Computed values

Crystal, System, Method, Remark, Mean d_Si-O at the adsorbate-surface interface [Å], Mean qB of the largest adsorbed fragment of each molecule [e], "Δμz of the cell relative to the uninhibited surface, with z along the outward normal and positive meaning positive end outward [e Å]"
"amorphous Si₂N₂O substrate exposing 1.7 NH₂, 3.4 OH and 3.4 NH sites per square nanometer", "full inhibitor layer of (dimethylamino)trimethylsilane (bound by SiMe3(NMe2) + H* → SiC3H9* + C2H7N), 1.18 nm² periodic slab, molecular surface concentration 2.5 nm⁻²", r2SCAN+rVV10, one patch of a glass that a learned potential made; the slab has a lower form, 1.66, 0.85, 0.39